crystal & space group & system & experiment & functional & remark & result \\
\hline
Nb7Au & P4/mmm & Ti substituting for Nb (site 3 of 3), 1 in 28 & - & HSE06 & - & substitution energy E$_{sub}$ -0.1 eV \\
In$_{2}$Al$_{3}$As$_{3}$Sb$_{2}$ & Imm2, #44 & neutral point defect v$_\text{As}$ (site 1 of 3), 50-atom cell, from the pure elements & - & HSE06 & doubtful: it includes the strain energy of another functional's geometry & defect formation energy 3.5 eV \\
Sb$_{2}$Si$_{3}$S$_{9}$ & P6$_{3}$/m, #176 & - & - & DSH & - & calculated E$_{g}$ 3.3 eV \\
Mg2Pb2S3Se & Pm & Cl substituting for S (site 3 of 3), 1 in 12 & - & PBEsol & - & substitution energy E$_{sub}$ 0.2 eV \\
Ti$_{3}$ZnAl$_{2}$ & P4/mmm, #123 & point defect Pb$_\text{Al}$, 1 in 18 & - & PBEsol & - & substitution energy E$_{sub}$ 1.1 eV \\
Zr$_{5}$Mo & P4/mmm, #123 & (110) face, 7.0 Å film & - & MACE-MPA-0 (machine-learned potential) & - & surface energy 1.5 J/m^2 \\
MgLaPdSi$_{2}$ & I-4m2, #119 & (100) face, 10.4 Å film & - & PBEsol & - & calculated E$_{g}$ 0.0 eV \\
hcp Al & P63/mmc & - & - & mBEEF & - & N(E) within ~0.4 eV of E$_{F}$ 0.427 states/eV per atom \\
Ir$_{8}$Cu & I4/mmm, #139 & - & - & BEEF-vdW & - & N(E) within ~0.2 eV of E$_{F}$ 1.165 states/eV per atom \\
CuHf2Bi3 & P-4m2 & Sb substituting for Bi (8-fold site), 1 in 12 & - & LDA & - & N(E) within ~0.4 eV of E$_{F}$ 0.587 states/eV per atom \\
Nb$_{3}$WO$_{6}$ & P1, #1 & - & - & PBEsol+DMFT & doubtful: the cell's symmetry or starting geometry may have kept it from a lower structure & largest screened d-shell local moment in the paramagnetic phase 0.292 μB; largest instantaneous d-shell magnetic moment 1.575 μB \\
Sr2AlBiO6 & I4/m & - & - & LDA & doubtful: it includes the strain energy of another functional's geometry & ΔH$_{f}$ -2.7 eV atom⁻¹ \\
tetra-auricupride (AuCu) & - & point defect Pt$_\text{Au}$, 1 in 16 & - & HSE06 & - & substitution energy E$_{sub}$ -0.4 eV \\
layered perovskite Rb$_{2}$NiF$_{4}$ & - & - & - & DD-RSH-CAM & - & calculated largest spacing between adjacent energy levels near the Fermi level 10.43 eV; calculated E$_{LUMO}$ − E$_{HOMO}$ 10.43 eV; largest local spin magnetic moment μ$_{spin}$ 1.877 μB \\
α-NiMoO4 & C2/m & Nb substituting for Mo (site 2 of 2), 12.5% Nb & undoped NiMoO4 (C2/m): optical gap 2.81 eV (powder, UV-Vis diffuse reflectance) & HSE06 & - & calculated largest spacing between adjacent energy levels near the Fermi level 2.807 eV; calculated E$_{LUMO}$ − E$_{HOMO}$ 0.756 eV; total spin moment m$_{s}$ of the cell 15 μB; largest local spin magnetic moment μ$_{spin}$ 1.743 μB \\
Cr$_{2}$O$_{3}$ & - & thin film exposing the (010) face, about 8 Å thick & - & PBEsol+DMFT & not the ground state & largest screened d-shell local moment in the paramagnetic phase 2.888 μB; largest instantaneous d-shell magnetic moment 3.029 μB \\
Zn$_{8}$SSe$_{4}$Te$_{3}$ & Pm, #6 & neutral point defect v$_\text{Zn}$ (site 6 of 8), 32-atom cell & - & OFR2 & - & calculated largest spacing between adjacent energy levels near the Fermi level 1.262 eV; calculated E$_{LUMO}$ − E$_{HOMO}$ 0.000 eV \\
Ti$_{2}$Sn$_{3}$S$_{6}$Se$_{4}$ & C2/m, #12 & two-dimensional structure, 2 layers & - & vdW-DF-cx & - & electron work function 6.0 eV \\
YMnFeSi$_{2}$ & I-4m2, #119 & (100) face, 7.7 Å film & - & mBEEF & - & total magnetic moment per atom 0.9 μB/atom \\
InGa$_{3}$AlP$_{3}$As$_{2}$ & C222, #21 & - & - & HSE06 & - & ΔH$_{f}$ -0.5 eV atom⁻¹ \\
Cs$_{2}$Ga$_{2}$As$_{2}$O & - & thin film exposing the (110) face, about 8 Å thick (on the ordered crystal's own axes), with Rb for the outermost Cs & - & PBEsol & - & ionization potential 3.3 eV \\
tetragonal HoRu₂Si₂ & I4/mmm & (100) face, 4.1 Å thick film & - & PBEsol+DMFT & 4f levels left out & calculated E$_{g}$ 0.0 eV \\
Cd3S2Te & Imm2 & - & - & HISS+SOC & - & calculated E$_{g}$ 1.7 eV \\
Pb$_{3}$Sn$_{2}$S$_{2}$Te$_{3}$ & Cm, #8 & - & - & PBEsol & - & minimum distance between any two atoms 2.902 Å \\
NaP$_{4}$N$_{7}$ & C2/c, #15 & point defect Sn$_\text{P}$ (site 1 of 2), 1 in 16 & - & DSH & doubtful & calculated largest spacing between adjacent energy levels near the Fermi level 3.600 eV \\
CsReCl$_{6}$ & R-3, #148 & (11-20) face, 9.3 Å film & - & LDA & doubtful: it includes the strain energy of another functional's geometry & surface energy 0.2 J/m^2 \\
La$_{2}$MnZnN & P4/mmm, #123 & neutral point defect v$_\text{N}$, 30-atom cell & - & AM05 & - & N(E) within ~0.4 eV of E$_{F}$ 0.793 states/eV per atom; total spin moment m$_{s}$ of the cell 0.000 μB; largest local spin magnetic moment μ$_{spin}$ 3.534 μB \\
ZnInGa$_{3}$ & P1, #1 & point defect Ag$_\text{Zn}$, 1 in 5 & - & r²SCAN+SOC & doubtful: it includes the strain energy of another functional's geometry & substitution energy E$_{sub}$ -0.1 eV \\
TaMoS2Se2 & P2/m & - & - & rVV10 & - & N(E) within ~0.4 eV of E$_{F}$ 0.548 states/eV per atom; Hill-averaged shear modulus G$_{H}$ 27.03 GPa; E$_{VRH}$ 68.87 GPa; ν$_{VRH}$ 0.274 \\
Fe2Si & P-3m1 & In substituting for Si, 1 in 12 & - & r2SCAN & doubtful & substitution energy E$_{sub}$ 2.4 eV \\
Hf$_{2}$CuIn & I4/mmm, #139 & - & - & HSE06 & - & calculated E$_{g}$ 0.0 eV \\
ScBr$_{2}$I & C2/m, #12 & two-dimensional structure, 1 layer & - & HSE06+D3 & - & nearest-neighbor distance averaged over all atoms 2.711 Å; thickness between the outermost atoms 3.409 Å; lattice parameter a 6.781 Å; length of lattice vector b 12.25 Å \\